Computed values

With r2SCAN on HSE06 geometries, we obtain for the As-Sc pair (As_Si–Sc_Si) in 4H-SiC (4H polytype, charge +1, spin 1/2, on the hexagonal site of Si and the quasi-cubic site of Si, about Cs symmetry, nucleus: Sc with 5 C at 2.09 to 2.89 Å, part of the defect, 2.16 Å from the atom with the most spin) a net spin within the atom's Voronoi cell of 0.101 electrons.

Calculations on the Au-Na pair (Au_Si–Naᵢ) in Si (charge +1, spin 1/2, about Cs symmetry, nucleus: Si with 4 Si at 2.35 to 2.47 Å and 1 Na at 2.77 Å, 4.46 Å from the atom with the most spin, mean of 2 alike) with DD-PBE0 on HSE06 geometries (remark: the ground state is unsure) yield a net spin within the atom's Voronoi cell of 0.016 electrons.

With PBEsol on HSE06 geometries, we obtain for Te on O's site in wurtzite ZnO in P63mc (charge +1, spin 1/2, about C1 symmetry, nucleus: Te with 4 Zn at 2.51 to 2.64 Å, part of the defect and with the most spin) a net spin within the atom's Voronoi cell of 0.401 electrons.

With PBEsol on HSE06 geometries, we obtain for Ir in an interstitial position (Irᵢ) in monoclinic HfO₂ (charge 0, spin 1/2, about C1 symmetry, nucleus: Hf with 7 O at 2.09 to 2.27 Å and 1 Ir at 2.55 Å, 2.55 Å from the atom with the most spin) (remark: this charge is never the stable one) a net spin within the atom's Voronoi cell of 0.064 electrons.